DFT results

Crystal & Symmetry & Case & Theory & Result \\
\hline
Hf$_2$Zr$_2$NbN$_5$ (hafnium zirconium niobium nitride) & I4mm, tetragonal & C-on-N substitution (next to 4 Hf and 2 Zr), 1 out of 25 & HSE06 hybrid DFT & mean density of states in a window of roughly ±0.4 eV centred on E$_F$ 0.245 states/eV per atom \\
AuRb$_3$KBr$_2$Cl & Pm & - & GGA-PBEsol & cell volume per atom 38 Å³ per atom \\